According to a mean-field microkinetic model on RPBE//rev-vdW-DF2 (worse than guessing on published processes), AB-type thermal ALD of Mo on Mo(110) (A = MoHCp(CO)3, B = H2) (doses: 10 Pa for 2 s then 100 Pa for 10 s, with 5 s purges) (remark: this model missed its lab check; the model has no sink for the precursor's carbon, so any that stays limits growth; no growth of Mo, with solid C favoured; that may be false, as this functional puts deposition too far uphill) has a net Mo growth per cycle (200 °C) of 0.042 atoms/nm².